| compound | space group | system | measured | functional | computed energy gap [eV] |
|---|---|---|---|---|---|
| Zr3Si2Ge | C2/c | - | - | mBEEF | 0.00 |
| FrTl2Cl3(100) | I4/mmm | 4.7 Å thick film | - | PBEsol | 3.64 |
| LiScIrSb | F-43m | (110) surface, 9.0 Å film | - | HSE06 | 0.00 |
| Ni2TeSe3 | R-3m | sheet, 2 layers | - | HSE06+D3(BJ) | 0.00 |
| Ca2Rh(100) | I4/mcm | 10.4 Å thick film | - | HSE06 | 0.00 |
| Rh3Ga | - | film, in (111) orientation,, ≈13-Å-thick layer | - | PBEsol | 0.00 |
| V4Ru4Ir5(101) | I4/m | 10.5 Å thick film | - | r2SCAN | 0.00 |
| PdAg2 | Pnma | (001) surface, 18.1 Å film | - | PBEsol | 0.00 |
| SrInSn4(010) | Immm | 7.0 Å thick film | - | HSE06 | 0.00 |
| Ru3Rh3Co(11-20) | R3m | 5.3 Å thick film | - | SOGGA | 0.00 |
| germanium | P4_32_12 | - | - | r2SCAN | 0.69 |
| GdCr2Si2 | I4/mmm | - | - | HSE06 | 0.00 |
| AuCu2SbS4 | Fmm2 | - | - | r2SCAN | 0.00 |
| Ni2CuSn4(0001) | R-3m | 8.6 Å thick film | - | HSE06 | 0.00 |
| TaNbC2 | P4/nmm | (100) surface, 4.7 Å film | - | r2SCAN+SOC | 0.00 |
| HgPb2Br4(001) | C2/m | 7.2 Å thick film | - | HSE12s | 2.17 |
| AgZnPS4 | I-4 | - | AgZnPS4 (phase not stated): band gap = 2.76 eV | HSE06 | 3.64 |
| Hf3Mn2Pd(110) | P4/mmm | 4.5 Å thick film | - | HSE06 | 0.00 |
| Ga2AlAs2P | F222 | - | - | PBEsol | 0.00 |
| MgHfNiCu(110) | F-43m | 8.8 Å thick film | - | LDA | 0.00 |
| Hf2Rh2In(100) | P4/mbm | 11.3 Å thick film | - | HSEsol | 0.00 |
| SrScIn | - | film, in (100) orientation,, around 7 Å in thickness, indices relative to the ordered structure's axes, outermost In exchanged for Al | - | HSEsol | 0.00 |
| ZrTe2 | C2/m | (010) surface, 11.6 Å film | - | r2SCAN | 0.00 |
| Mg8ScPt6(11-20) | R-3 | 7.7 Å thick film | - | HSE06 | 0.00 |